According to PBEsol on rescaled r2SCAN geometries, a free-standing 1.75 nm thick (0001) film of MoP (molybdenum monophosphide) in P-6m2, #187 (11 atomic layers, both faces Mo-terminated, with 5.5 O atoms/nm² adsorbed in an ordered layer on the top face) (remark: not checked against measurements) has an adsorption energy per O atom relative to ½ O2 (negative = bound, no ZPE) of -4.35 eV.

According to r2SCAN+rVV10//rev-vdW-DF2, O2 dissociation (O2* → 2 O*) on Ir(111) with 2.9 preadsorbed PF3 per nm² (1.03 nm² cell) (remark: the same calculation in rev-vdW-DF2 missed its lab check on clean surfaces' barriers; any barrier to entering the layer is left out) has an E_TS − E(gas-phase reactant) of -1.29 eV.

At the r2SCAN+rVV10 level, HfCl4 adsorbed on a full inhibitor layer of acetylacetone (enol) (bound by Hacac + OH* → C5H7O2* + H2O; 2.8 per nm²), less one molecule per cell, on (0001) surface of wurtzite CoO bearing 5.7 bridging OH groups per square nanometre, representing cobalt native oxide (1.40 nm² cell) shows a nearest-neighbor distance from the molecule's Cl to surface Co of 2.34 Å.

At the rev-vdW-DF2 level, the elementary step CH2C(C)C(C)CHO* + * → CH2C(C)C(C)CO* + H* on Ru(0001) (remark: not checked against measurements) shows a reaction energy relative to isolated adsorbed species, without coadsorbate interactions of 0.16 eV.

According to rev-vdW-DF2, the reaction SiH3CH3* → SiH2CH3* + H* on W(110) (remark: not checked against measurements) has a reaction energy relative to isolated adsorbed species, without coadsorbate interactions of -0.35 eV.

According to HSE06 on r2SCAN geometries (VASP), interstitial Au at the extrinsic stacking fault on (111) in Ge in Fd-3m (charge +1, relative to its lowest site in the bulk) (remark: not checked against measurements; the reference site may not be converged) has a segregation energy at a site with 6 germanium neighbours, 1.7 Å from the fault centre of -0.113 eV.

At the ωB97X-D3(BJ) level, gaseous Si(OH)⁺ (singlet, cation of: hydroxosilicon) shows a harmonic vibrational frequency of mode 1 of 4 (ascending order) of 388 cm-1, a harmonic vibrational frequency of mode 2 of 4 (ascending order) of 393 cm-1, a harmonic vibrational frequency of mode 3 of 4 (ascending order) of 1145 cm-1 and a harmonic vibrational frequency of mode 4 of 4 (ascending order) of 3851 cm-1.

According to r2SCAN+rVV10, the reaction [C5H8O2]H* + RuO4 → [C5H8O2]ORuO2(OH)* at a full inhibitor layer of pivalic acid (bound by tBuCOOH + NH2* → C5H9O2* + NH3; 3.4 per nm²), less one molecule per cell, on a-Si3N4 with an areal density of 4.3 per nm² for NH2 and 4.3 per nm² for NH (1.16 nm² cell) (remark: not checked against measurements; an unconfirmed saddle; its edge-sharing tetrahedra may be unusually reactive; one patch of a glass that a learned potential made; the slab has a lower form) has a transition-state level, with the zero of energy at the separated reactants of 0.54 eV and an activation energy E_a referenced to the adsorbed state of 1.29 eV.

At the B3LYP-D4/C-PCM with no outer waters level, aqueous [TaO(NH3)(OH)3(H2O)] (distorted octahedral, singlet) shows a tantalum–ammonia bond length of 2.320 Å, a Ta–O_oxo distance of 1.770 Å, a shortest Ta–OH bond length of 1.978 Å, a length of the longest tantalum–hydroxide bond of 1.994 Å and a d(Ta–OH2) of 2.418 Å.

According to HSE06 hybrid DFT, a substitutional silicon impurity at the tin site (Si_Sn) in rutile tin(IV) oxide in P42/mnm, #136 (charge +1, spin 1/2, about C2v symmetry, nucleus: Sn with 6 O at 2.05 to 2.12 Å, 3.64 Å from the atom with the most spin, mean of 2 alike) (remark: the isotropic part lacks core polarization) has a smallest-magnitude ¹¹⁹Sn A-tensor principal component of 14.8 MHz, a ¹¹⁹Sn hyperfine A-tensor eigenvalue with the second-largest absolute value of 16.3 MHz and an A(¹¹⁹Sn) principal value (largest in magnitude) of 16.4 MHz.

According to r2SCAN+rVV10, α-PbO2-type TiO2 with 1 La and 1 Ta both substituting for Ti per 8 formula units (lowest arrangement found, stress-free) (remark: this method missed its lab check; the rutile cell is partly reconstructed; the α-PbO2-type cell is partly reconstructed; these methods wrongly put other TiO2 phases below rutile; the α-PbO2-type cell's phonons weren't tested) has a total energy with respect to the rutile phase of -138.7 meV per formula unit.

At the ωB97X-D3(BJ) level, the TS for the abstraction MoO2Cl2 + CH3 → MoO2Cl + CH3Cl in the gas phase (doublet path) shows a breaking Mo–Cl bond length of 2.25 Å, a Mo–Cl Mayer BO (bond being broken) of 0.91, a length of the forming C–Cl bond of 2.26 Å and a Mayer bond order of the developing carbon–chlorine bond of 0.38.

At the DD-r2SCAN level, a substitutional lutetium impurity at the hafnium site (Lu_Hf) in HfO2 (hafnium(IV) oxide) in Pca21, #29 (net spin 1 μB at charge 0 and 0 μB at charge -1) (remark: the same atoms are lower as another defect; such values missed their lab check) shows a vertical optical emission energy, conduction band to defect, charge 0 before capture of 4.56 eV and a vertical valence-band-to-defect transition energy, initial charge 0 of 2.31 eV.

According to r2SCAN+rVV10, a free-standing (101) film of 8 cation layers cut from polar orthorhombic (Pca21) ZrO2 (polar axis c, with 3 H2O taken up on each face per 37 Å² cell) (remark: not checked against measurements; it may have no barrier to the lower form; sensitive to the arrangement of H; only metastable; the k-mesh can miss a band edge) has an ionization potential (IP) on the positive-polarization side of 4.36 eV, an ionization energy (IE) at the face with negative polarization charge of 6.85 eV, a P+ surface electron affinity of 1.44 eV, a P− surface electron affinity of 3.93 eV and a calculated energy band gap (counting any surface states) of 2.92 eV.

According to optB88-vdW//rev-vdW-DF2, Mo(NH3)F4 adsorbed on Mo/N-terminated β-Mo2N(001) (remark: the same calculation in rev-vdW-DF2 missed its lab check) has a formation energy (reference phases: Mo(s), HF(g), NH3(g), H2(g)) of -6.64 eV.

At the PBEsol on r2SCAN geometries level, Ag migration by the vacancy mechanism in WSi2 in I4/mmm (on W's site, paired with a vacancy of W) (remark: not checked against measurements; an upper bound; activation energies built on it missed their lab check) shows a migration energy in the (001) plane of 6.99 eV, an E_m (3D), upper bound of 8.00 eV and an E_saddle,max (solute hops) − E_min (solute–vacancy pair) of 2.92 eV.

According to rev-vdW-DF2, single-layer InSe stacked on polar single-layer Al2Te3 with the α-In2Se3 structure (1×1 on 1×1 cells, the polar layer strained to fit, the polar layer's dipole away from InSe, which lies on its sixfold side) (remark: not checked against measurements) has an E_VBM − E_vac (top side) of -5.660 eV and an E_C − E_vac,top of -4.869 eV.

According to r2SCAN-D4//ωB97X-D3(BJ), loss of a neutral In atom on electron ionization of gaseous In(CF3) to leave CF3⁺ and 2 free electrons (remark: not checked against measurements) has an E_th (thermochemical, 0 K) of 11.37 eV.

According to PBE0-D4//rev-vdW-DF2, gaseous Al2(C6H12NO)2(Me)4 in the saturated vapor over solid Al2(C6H12NO)2(Me)4 (C6H12NO has SMILES CC([O-])=NC(C)(C)C) (molecular crystal, space group C2) (remark: the same calculation in rev-vdW-DF2 missed its lab check on differences between like compounds; melting and decomposition are ignored; this method overstates metal-organics' vapor pressures, on average over tenfold) has a mole fraction at the temperature giving a vapor pressure of 1 Torr of 0.13.

At the B3LYP-D4/C-PCM level, the first transition state in the aqueous cleavage of the Si-N bond of Si(NHSiH3)(OH)2-NHSiH3 (a cluster model of silicon nitride) by F⁻ (3 further explicit waters, etchant at 1 mol/L, associative path; at this point: Si-F forms) shows a Si–N(leaving group) distance of 1.717 Å, a magnitude of the imaginary wavenumber of 101 cm-1, a length of the forming Si–F bond of 2.328 Å and an angle θ between the incipient bond and the bond to the leaving group (LG) of 81 deg.

At the B2GP-PLYP-D3(BJ)//ωB97X-D3(BJ) level, the gas-phase ion-pair formation e⁻ + CFClBrI → CClBrI⁺ + F⁻ + e⁻ (remark: not checked against measurements) shows an E_th (thermochemical, 0 K) of 8.59 eV.

At the HISS level, a peroxide O-O bond arising from self-trapping of holes (net charge +2) in amorphous In-Ga-Zn-O with [In]:[Ga]:[Zn] = 5:1:6 (on atoms within a few Å of an O site at the top of the valence band, originally bonded to Zn at 1.99 Å, Zn at 2.01 Å, In at 2.10 Å, Zn at 2.17 Å, Fermi level at the conduction band minimum, against the perfect film) (remark: a learned potential made the glass; not checked against measurements, and a related check on crystals missed; one site in one model) shows an E_f (q = +2) of 4.12 eV.

At the DFT-LDA level, perovskite-phase SrTiO3 with 1 zinc substituted for titanium and 1 oxygen vacancy for every 8 formula units (lowest arrangement found, stress-free, space group Pm, pseudocubic axes a ≤ b ≤ c) (remark: not checked against measurements; omits the quantum motion that keeps real SrTiO3 non-polar; includes local shifts around the defects) shows a site-averaged Ti polar displacement δ_a of 0.025 Å, an average polar displacement of Ti along b of 0.019 Å and a mean polar off-centring of titanium along the c axis of 0.000 Å.

According to transition-state theory on optB88-vdW//r2SCAN+rVV10, butylphosphonic acid adsorbed on AlN(0001) with 3/4 ML NH2 and 1/4 ML NH3 on the top-layer Al atoms (1.00 nm² cell) (remark: not checked against measurements; the polar slab has an unscreened field) has an Arrhenius activation energy of molecular desorption at 250 °C of 0.99 eV, a base-10 logarithm of the rate constant for desorption of the intact molecule in s⁻¹ at 150 °C of 8.2, a base-10 logarithm of the rate constant for desorption of the intact molecule in s⁻¹ at 250 °C of 10.5, a base-10 logarithm of the rate constant for desorption of the intact molecule in s⁻¹ at 350 °C of 12.0 and a base-10 logarithm of the rate constant for desorption of the intact molecule in s⁻¹ at 450 °C of 13.1.

According to r2SCAN+rVV10, (cyclopentadienyl)tris(dimethylamido)hafnium adsorbed on a full inhibitor layer of ethanol (bound by EtOH → C2H5O* + ½ H2; 4.7 per nm²) on clean copper (111) surface (1.48 nm² cell) (remark: not checked against measurements) has an adsorption energy for molecular (undissociated) adsorption, negative if favorable of -0.57 eV.

At the ωB97M-V/SMD//B3LYP-D4 with no outer waters level, [Pd(C3H4N2)(OH)(H2O)2]⁺(aq) (square planar, singlet, ligand bound by 1 ring N, protonated at ring N; ligand, in any protonation state: pyrazole) shows a Pd partial atomic charge (IAO) of 0.97 e, an intrinsic atomic orbital charge on the pyrazole ligand of 0.26 e, a mean IAO partial charge on the H₂O ligands of 0.16 e, a sum of IAO atomic charges over the OH ligand of -0.56 e and an IAO charge on the most positive H of 0.446 e.

According to r2SCAN+rVV10, polar orthorhombic (space group No. 29) Hf0.5Zr0.5O2 with Al on 6.25% of cation sites, compensating V_O on 1.56% and uncompensated V_O on 1.56% of O sites (stress-free, one quasi-random Hf15Zr15Al2O62 cell, uniform polarization reversal through the tetragonal structure) (remark: not checked against measurements; the tetragonal structure is distorted) has a barrier height for polarization switching of 62.9 meV per formula unit, an E_reversed − E_initial (dopants fixed in place) of 54.9 meV per formula unit and a P_sp (half the switching charge along c) of 49.9 μC cm⁻².

According to r2SCAN+rVV10, SiH3 on α-cristobalite SiO2(101) with 2.4 trimethylsiloxy and 2.4 OH groups per nm² (coverage 0.61 per nm², reacted: split into SiCH5 (with CH3 from the surface, unbound) and H (on Si), 1 Si-H bond opened) (remark: not checked against measurements; one of several forms of this termination; other products may be lower) has a reactive adsorption energy E_ads vs. gas-phase adsorbate (more negative = stronger binding) of -0.23 eV.

At the HSE06-D3(BJ)//r2SCAN+rVV10 level, the reaction CH3* + H* → CH4(g) (recombinative desorption) at the two atoms of one dimer (Ge-CH3 and Ge-H) on hydrogen-passivated (2×1) reconstruction of the silicon (001) surface, outside the reaction site (2.36 nm² cell) (remark: r2SCAN+rVV10 missed its lab check on barriers) shows an activation energy barrier (E_a) of 2.51 eV and an activation energy of the reverse reaction starting from the adsorbed products of 1.55 eV.

At the ωB97M(2)//PBE0-D3(BJ) level, the gas-phase reaction TiCp(OMe)3 + NH3 → Ti(NH2)(OMe)3 + CpH (remark: not checked against measurements; the barrier from the reactants' complex may be much higher) shows an enthalpy of activation at 298 K (one step, relative to separated reactants) of 132.5 kJ/mol.

According to r2SCAN meta-GGA, Mo (molybdenum) in Im-3m, #229 (in uniaxial strain normal to (100), lateral lattice held) has a minimum acoustic wave modulus ρv_min² (6% strain in tension) of 75.3 GPa and a minimum acoustic wave modulus ρv_min² (9% strain in tension) of 58.3 GPa.

At the transition-state theory on rev-vdW-DF2//r2SCAN+rVV10 level, methoxytrimethylsilane adsorbed on bare TiN(100) (1.16 nm² cell, gas at 10 Pa) (remark: not checked against measurements) shows a log10 θ_mol,eq (fractional, non-reactive) at 250 °C of -7.1.